Computed values

* V2Sc(101) slab (I4/mmm), 9.0 Å thick layer: MS1 mean density of states in a window of roughly ±0.2 eV centred on EF 1.055 states/eV per atom
* BaZnO2 (Pna21), (100) surface, 12.6 Å film: HISS ionization potential (IP) 4.1 eV
* In3Sr9O2 (P-3): r2SCAN+SOC mean density of states in a window of roughly ±0.4 eV centred on EF 0.768 states/eV per atom
* Ga8SiGe3O4 (C2): hybrid DFT (HSE06) computed energy gap 0.0 eV
* Sn3Pd2RuMg3(10-10) slab (P-62m), 6.6 Å thick layer: vdW-DF2 mean density of states in a window of roughly ±0.2 eV centred on EF 0.564 states/eV per atom
* Ga2HgSe2(010) slab (C2/m), 3.7 Å thick layer: TM (remark: doubtful: it includes the strain energy of another functional's geometry) γ_surf 0.5 J m-2
* MnFe7B8 (Cm): PBEsol+DMFT maximum PM-phase persistent d-shell moment 1.338 μB, max. instantaneous d moment 2.229 μB
* Al3Zn2Y3 (Cmcm): r2SCAN+D3(BJ)-ATM mean density of states in a window of roughly ±0.4 eV centred on EF 0.627 states/eV per atom
* Co2RhMo(11-20) slab (P3m1), 5.3 Å thick layer: DFT (LDA) WF 4.3 eV
* magnesium orthovanadate (Cmce): LDA+U computed largest Eg near the Fermi energy 3.531 eV, computed gap between the highest occupied and lowest unoccupied levels 3.531 eV [measured: optical gap 3.85 eV (fundamental absorption boundary, optical absorption)]
* GaCoIrSc(110) slab (F-43m), 6.4 Å thick layer: DFT (PBEsol) mean density of states in a window of roughly ±0.2 eV centred on EF 0.658 states/eV per atom
* V2ZrB2(100) slab (I4/mmm), 8.5 Å thick layer: mBEEF mean density of states in a window of roughly ±0.2 eV centred on EF 0.810 states/eV per atom
* Ga5In3Te4Se4 (Pm): HSE06+D3(BJ) computed largest Eg near the Fermi energy 1.215 eV, computed gap between the highest occupied and lowest unoccupied levels 1.215 eV
* SZO (Pmc21): hybrid DFT (HSE06) onset of the high-absorption region (α ≥ 10/μm) 5.658 eV, reflectance R at λ = 589 nm 12.25 %, n at 589 nm 2.077, k (589 nm) 0.000, n at 193 nm 2.720, k (193 nm) 0.537
* RuV3(001) slab (Cmcm), 6.3 Å thick layer: DFT (r2SCAN) γ_surf 3.1 J m-2
* Rh2Pt3 (I4/mmm): hybrid DFT (HSE06) mean density of states in a window of roughly ±0.2 eV centred on EF 1.223 states/eV per atom